DFT results

gas-phase ion-pair formation e⁻ + HiPr-fmd → (CH3)2CHNHCHNC(CH3)2⁺ + H⁻ + e⁻, parent molecule: N,N'-diisopropylformamidine by r²SCAN-D4//ωB97X-D3(BJ) (remark: not checked against measurements) => 0 K thermochemical threshold energy 7.99 eV
bare TiN(100), O atom (bonded to H and C, and to Ti of the surface; donating an H bond to N) of intact adsorbed BuOH, coverage 0.86 per nm² by RPBE ΔSCF on r²SCAN+rVV10 geometries (remark: not checked against measurements; the hole is probably overscreened in this small cell) => core-level O 1s binding-energy shift (relative to O bonded to H and C in gaseous BuOH, after adding the adsorbate-free surface's work function) -1.81 eV
Al(CH3)3 adsorbed on Al-terminated RuAl(100) precovered with 1.9 tmm per nm², 1.07 nm² cell, tmm: trimethylenemethane by rev-vdW-DF2 (remark: this method missed its lab check on clean surfaces) => chemisorption or physisorption energy (negative if bound) -1.50 eV, ΔE_ads relative to the clean surface (positive = weaker adsorption) -0.01 eV
gas-phase dissociative ionization e⁻ + BuPO3H2 → CH2CH2P(O)(OH)2 + C2H5⁺ + 2 e⁻, parent molecule: butylphosphonic acid by CCSD(T)//ωB97X-D3(BJ) (remark: not checked against measurements) => 0 K thermochemical threshold energy 11.85 eV
the second transition state in the aqueous cleavage of the Ge-Ge bond of Ge(OGeH3)3-GeH3 (a cluster model of germanium under its native oxide) by water, 3 further explicit waters, in pure water, associative path; at this point: Ge-Ge breaks by B3LYP-D4/C-PCM => d(Ge–Ge) for the bond to the leaving group 3.325 Å, magnitude of the imaginary wavenumber 94 cm-1
amorphous mixed oxide of indium, gallium and zinc in the atomic proportions 5:1:6, O atom (bonded to 3 In; 3.25 Å from the defect) at interstitial H (charge -1; as H on metal; nearest metals Zn at 1.7 Å, Zn at 1.7 Å, Ga at 2.8 Å, Zn at 3.0 Å and In at 3.1 Å) by HSE06 on r²SCAN geometries (remark: such values missed their lab check; a learned potential made the glass; usually not the lowest form at this charge) => C_Q (e²qQ/h) of ¹⁷O 5.44 MHz
α-cristobalite SiO2(101) with 4.9 Si-H per nm², etch step (*O)3SiH + H2O(g) → (*O)3Si(OH) + H2(g) (H2O replacing H), simulation cell of 1.63 nm² by HSE06-D3(BJ)//r²SCAN+rVV10 with a ωB97M-V cluster correction (remark: not checked against measurements) => binding energy of the reactant to the surface (negative if bound) -0.19 eV, reaction energy from separated reactants to separated products -1.01 eV, energy change on forming the adsorbed products from the separated reactants -1.08 eV, E_des of the gaseous product 0.07 eV
gas-phase ion-pair formation e⁻ + Mg(iPr)Cl → Mg(iPr)⁺ + Cl⁻ + e⁻ by B2GP-PLYP-D3(BJ)//ωB97X-D3(BJ) (remark: not checked against measurements) => 0 K thermochemical threshold energy 7.52 eV
Pd_6 cluster on graphene, most stable flat-lying geometry by r²SCAN+rVV10 => shortest Pd-Pd bond length in the cluster 2.64 Å, shortest bond length to surface C 2.14 Å, overall charge state of the cluster from Bader charge analysis 0.54 e, Σm_Hirshfeld over the cluster atoms (spin only) 1.7 Bohr magnetons, adhesion energy relative to the free cluster frozen in its supported geometry (positive = bound) 3.39 eV
gaseous ZrF3(OH)⁻, doublet, anion of: trifluoro(hydroxo)zirconium by ωB97X-D3(BJ) => zero-point energy 0.459 eV, lowest harmonic vibrational wavenumber 79 cm-1, maximum harmonic wavenumber ν̃_max 4015 cm-1
SiH3(NMe2) adsorbed on hydroxylated wurtzite ZnO(0001), with 5.6 bridging OH per nm², undissociated, 0.92 molecules/nm² by r²SCAN+rVV10 (remark: the slab has an unscreened polarization field; a bond of the surface opens) => shortest N-Zn bond length between adsorbate and surface 2.10 Å, shortest H-Zn bond length between adsorbate and surface 1.73 Å, shortest Si-O bond length between adsorbate and surface 1.72 Å, largest Si-H bond length change, adsorbed minus free molecule 0.193 Å, largest Si-N bond length change, adsorbed minus free molecule 0.150 Å, largest C-N bond length change, adsorbed minus free molecule 0.021 Å
ordered Hf₀.₅Zr₀.₅O₂ [Pc], point defect Hᵢ, ordered phase of the alloy, lowest-energy point on the hopping path by r2SCAN (remark: a rival form or path lies close; not checked against measurements) => trace of the relaxation volume tensor for q = +1, E_F at the VBM 1.7 Å³, defect relaxation volume in charge state +1 at E_F = E_CBM 3.8 Å³
interstitial H in non-crystalline In-Ga oxide of metal ratio In:Ga = 2:1, mean over 3 sites with 1 Ga around the site, Fermi level at the conduction band minimum, against ½H2 by HSE06 (remark: a learned potential made the glass; not checked against measurements) => defect formation energy for q = -1, with only the hydride counted at q = -1 1.30 eV
(0001) surface of ruthenium with every fcc hollow occupied by one hydrogen atom, surface Ru atom (bonded to 2 H and 9 Ru; level with the adsorbate-free surface's top heavy atom) beside intact adsorbed Hf(NMe2)4, at a coverage of 0.99/nm² by PBEsol ΔSCF on r²SCAN+rVV10 geometries (remark: its lab check passed, but had no case like this; partly dissociated, with a bond stretched by over 18%; a bond of the surface opens) => Ru 3d5/2 core-level binding energy (CLBE, Fermi-level reference, aligned to one measured peak) 279.71 eV, binding energy offset of the ruthenium 3d5/2 photoemission peak from the substrate's own peak -0.28 eV
tetragonal (P42/nmc) HfO2 with Sc on 18.8% of the cation sites and compensating vacancies on 4.69% of the O sites, stress-free, one quasi-random Hf26Sc6O61 cell by r²SCAN+rVV10 (remark: the tetragonal cell is distorted, and is tetragonal only on average; nearer to cubic than to tetragonal) => mean Bader charge on Sc atoms 2.12 e, mean Bader charge on Hf atoms 2.73 e, mean Bader charge on O atoms -1.37 e
beta-silicon nitride [P6₃/m], point defect C_Si, charge -1, spin 1/2, about C1 symmetry, nucleus: Si with 4 N at 1.72 to 1.79 Å, 3.0 Å from the atom with the most spin by PBEsol on HSE06 geometries (remark: this charge is never the stable one; the isotropic part lacks core polarization) => ²⁹Si Fermi contact term -77.3 MHz, anisotropic ²⁹Si hyperfine constant b (A∥ = a + 2b) -4.09 MHz
amorphous Al₂O₃ surface with an OH density of 7.2 nm⁻², Mo(CO)6 adsorbed on a full inhibitor layer of acetylacetone (enol) (bound by Hacac + OH* → C5H7O2* + H2O; 3.6 per nm²), A = 1.11 nm² per cell by ωB97M-V//r²SCAN+rVV10 (remark: not checked against measurements; one patch of a glass that a learned potential made; the slab has a lower form) => molecular adsorption energy (negative if bound) -0.53 eV
self-standing TiO₂(010) film of 7 cationic layers derived from the bulk brookite structure, indices in the a, b, c = 9.2, 5.4, 5.1 Å setting, adsorbate-free by r²SCAN+rVV10 (remark: not checked against measurements; the k-mesh can miss a band edge) => average ionization potential of the two surfaces 7.54 eV, E_ea averaged over the two sides 4.54 eV, calculated band gap (counting any surface states) 3.01 eV
tungsten [Im-3m] by TASK (remark: not checked against measurements) => ballistic-limit conductance per cross-sectional area, current crossing the (001) plane 0.862 ×10¹⁵ S/m², ballistic-limit conductance per cross-sectional area, current crossing the (110) plane 0.779 ×10¹⁵ S/m², ballistic-limit conductance per cross-sectional area, current crossing the (111) plane 0.820 ×10¹⁵ S/m², ballistic conductance per area, mean over all planes 0.821 ×10¹⁵ S/m²
one Nb adatom on free-standing monolayer 1H-MoS₂ with a 21.8° pentagon-heptagon tilt boundary containing Mo-Mo bonds, adsorption minimum, periodically repeated 120-atom sheet by r²SCAN+rVV10 (remark: the cell has a second, opposite boundary) => highest occupied molecular orbital (HOMO) energy with respect to the vacuum on the atom's side of the sheet -5.36 eV, lowest unoccupied eigenvalue aligned to the electrostatic vacuum potential on the atom's side -5.07 eV
bcc Mo(110) / Al3-terminated C15 Al2Ca(111) junction, listed bottom to top, 12:3 surface-cell match, strain ≤ 2.6%, close-packed rows parallel by r2SCAN (remark: this method missed its lab check; an idealized interface) => W_ad (Al₂Ca on Mo) 3.71 J/m²
polar o-Hf₀.₅Zr₀.₅O₂ co-doped on the cation sublattice with Y (12.5%) and Ta (12.5%), zero stress, single Hf₁₂Zr₁₂Y₄Ta₄O₆₄ SQS, homogeneous polarization switching via Pbcm, O ions crossing the cation planes by LDA (remark: the same calculation in r2SCAN+rVV10 missed its lab check; real films switch at far lower fields) => theoretical intrinsic coercivity from the steepest slope of the polarization-reversal path, forward 16.6 MV/cm, intrinsic coercive field from the maximum slope of the switching path, backward 17.8 MV/cm
dissociative electron attachment to gas-phase TiF₃(OH) forming OH⁻ and TiF₃ by r²SCAN-D4//ωB97X-D3(BJ) (remark: not checked against measurements) => 0 K thermochemical threshold energy 3.15 eV
CH₃OH* → CH₃* + OH* on Ir(111) by RPBE//rev-vdW-DF2 => E_TS − E_IS, with the adsorbed reactant as initial state 2.28 eV, transition-state energy referenced to the vapour-phase reactant 2.24 eV